First-principles data

* Ti3NiS6 in R-3, rhombohedral, +3% uniaxial strain along [1-100], other dimensions held: GFN1-xTB (tight binding) (remark: doubtful: it relaxed to a cell whose proportions differ from the given one's by over 8%) density of states within about 0.2 eV of the Fermi level 2.210 states/eV per atom, energy relative to the unstrained cell 6.297 meV/atom, uniaxial stress, positive in tension 3.275 GPa
* Ti4Mo3 in Cm, +2% biaxial strain in the (010) plane: r²SCAN density of states within about 0.2 eV of the Fermi level 1.104 states/eV per atom, energy relative to the unstrained cell 10.45 meV/atom, mean in-plane stress, positive in tension 4.977 GPa
* LaGa2 in P6/mmm, hexagonal, +2% uniaxial strain along [1-100]: MS2 density of states within about 0.2 eV of the Fermi level 0.530 states/eV per atom, mean Fermi velocity 4.820 10⁵ m/s, energy relative to the unstrained cell 4.192 meV/atom, uniaxial stress, positive in tension 2.841 GPa
* TiAuB in P-3m1, trigonal: GAM density of states within about 0.2 eV of the Fermi level 0.511 states/eV per atom
* dinickel phosphide (Ni2P) in I4/mcm, tetragonal, on the lattice of Ni2B: BLYP density of states within about 0.2 eV of the Fermi level 0.292 states/eV per atom
* Zr2InN in P63/mmc, hexagonal: LAK density of states within about 0.2 eV of the Fermi level 0.406 states/eV per atom
* MnCo2Si in Fm-3m, cubic, on the lattice of MnRh2Si: TPSS density of states within about 0.2 eV of the Fermi level 0.404 states/eV per atom, mean Fermi velocity 4.267 10⁵ m/s, spin polarisation near the Fermi level 84.11 %, largest spin moment on one atom 3.183 μB; vs measured: unstrained MnCo2Si (Heusler, Fm-3m): ordered moment = 3.57 μB (for Mn)
* TiIrCoCu in F-43m, cubic, on the lattice of TiIrCoAl: GGA-PBEsol density of states within about 0.2 eV of the Fermi level 1.117 states/eV per atom, mean Fermi velocity 2.057 10⁵ m/s, spin polarisation near the Fermi level -53.14 %, shear modulus (Hill average) 44.11 GPa, Young's modulus (Hill average) 122.7 GPa, elastic constant C11 201.1 GPa
* HfTiAg in I4mm: HSE06 density of states within about 0.2 eV of the Fermi level 0.307 states/eV per atom, mean Fermi velocity 5.678 10⁵ m/s
* Nb3C2 in Cmcm, orthorhombic: HSE06 density of states within about 0.2 eV of the Fermi level 0.320 states/eV per atom
* TiNi5As in P4/mmm, tetragonal: r²SCAN density of states within about 0.2 eV of the Fermi level 0.445 states/eV per atom
* LaLuRu2O6 in R3, rhombohedral: GGA-PBEsol density of states within about 0.2 eV of the Fermi level 0.562 states/eV per atom, spin polarisation near the Fermi level -70.48 %, largest spin moment on one atom 0.819 μB